Pt5NiP in P4/mmm
functional: rSCAN
mean density of states in a window of roughly ±0.4 eV centred on E_F: 0.802 states/eV per atom
maximum spin magnetic moment on a single atom: 1.105 μB